With r²SCAN+U, we obtain for TiTa3O6 (R-3) an isochoric specific heat capacity (298 K) of 0.280 J/(g K). Calculations on monoclinic CaV2(PO4)3 (C2, #5) with r²SCAN+U yield an isochoric specific heat capacity (298 K) of 0.690 J/(g K). With r²SCAN+rVV10, we obtain for CaSO4·2H2O gypsum an isochoric specific heat capacity (298 K) of 0.993 J/(g K). With DFT (r2SCAN), we obtain for La3CuSiS7 (P63) an isochoric specific heat capacity (298 K) of 0.367 J/(g K).